1. CaPbZrTiO6 (space group Pmm2): DFT-PBEsol lowest optical phonon at the zone centre (negative if imaginary) 42.53 cm⁻¹